According to r2SCAN+rVV10, Ba substituting for Mg in VMgI4 (R-3m, rhombohedral) (1 out of 4) has a total spin moment per cell of 12 μB and a largest local magnetic moment (spin contribution) of 2.842 μB.

According to GGA-PBEsol, Al substituting for Ni in BaTiNiP2 (I-4m2) (1 in 5) (remark: doubtful) has a total spin moment per cell of 0.331 μB and a largest local magnetic moment (spin contribution) of 0.034 μB.

At the HSE12s level, Ta substituting for Nb (site 3 of 4) in V3Nb4C2N5 (Imm2, orthorhombic) (25% Ta doping) shows a total spin moment per cell of 3.845 μB and a largest local magnetic moment (spin contribution) of 1.645 μB.

According to WC, Hf substituting for Ag in silver indium telluride (I-42d, tetragonal) (1 out of 10) (remark: doubtful: the moment doesn't fit the electron count, so bands are partly filled on this k-mesh) has a total spin moment per cell of 1.912 μB and a largest local magnetic moment (spin contribution) of 0.929 μB.

According to SCAN, the neutral Ag vacancy in AgSr2LiO4 (P4/mmm, tetragonal) (simulation box of 32 atoms) has a total spin moment per cell of 3 μB and a largest local magnetic moment (spin contribution) of 0.574 μB.

According to MS0, W substituting for Co in Co (Fm-3m) (1 in 27) (remark: doubtful) has a total spin moment per cell of 41.49 μB.

At the r²SCAN level, a neutral Cs vacancy in CsZn2BO3Cl2 (R32) (36-atom cell) shows a total spin moment per cell of 1 μB and a largest local magnetic moment (spin contribution) of 0.055 μB.

At the GGA-PBEsol level, Ir substituting for Ru in FeSi-type ruthenium monosilicide (P213, cubic) (12.5% Ir doping) shows a total spin moment per cell of 0.990 μB and a largest local magnetic moment (spin contribution) of 0.128 μB.

At the PBEsol+SOC level, Cu substituting for Cd (site 1 of 2) in Cd3Mg5S8 (P-4, tetragonal) (1 out of 6) shows a total spin moment per cell of 0.998 μB, a largest local magnetic moment (spin contribution) of 0.370 μB and a largest single-atom μ_orb (magnitude) of 0.059 μB.

According to PBEsol+U, Gd substituting for Ca in Ca2SnO4 (Pbam) (1 in 8) (remark: doubtful) has a total spin moment per cell of 7.029 μB and a largest local magnetic moment (spin contribution) of 6.859 μB.

At the HSE level, Ag substituting for Mg (site 3 of 3) in Cd3Mg3S5Se (Pm, monoclinic) (1 out of 6) (remark: doubtful) shows a total spin moment per cell of 1 μB.

According to BEEF-vdW, Fe substituting for Cu in CuSbTe (Pnma, orthorhombic) (1 out of 8) (remark: doubtful: the moment doesn't fit the electron count, so bands are partly filled on this k-mesh) has a total spin moment per cell of 2.697 μB and a largest local magnetic moment (spin contribution) of 2.628 μB.

According to r²SCAN, Br substituting for O (next to 2 Sc and 1 Ta) in wolframite-type scandium tantalate (1 out of 16) has a total spin moment per cell of 1 μB.

At the r2SCAN+rVV10 level, the neutral Ga self-interstitial in GaFeCsF6 (P312, trigonal) (simulation box of 27 atoms) (remark: doubtful: the moment doesn't fit the electron count, so bands are partly filled on this k-mesh) shows a total spin moment per cell of 12.51 μB and a largest local magnetic moment (spin contribution) of 3.578 μB.

At the LDA level, a neutral S-on-Ga antisite defect (next to 1 Ga, 2 S and 1 Se) in a sheet of Ga2SeS (simulation box of 32 atoms) shows a total spin moment per cell of 1 μB and a largest local magnetic moment (spin contribution) of 0.246 μB.

At the r²SCAN level, W substituting for vanadium in vanadium monoselenide (Cmcm, orthorhombic) (1 out of 16) shows a total spin moment per cell of 1 μB and a largest local magnetic moment (spin contribution) of 2.497 μB.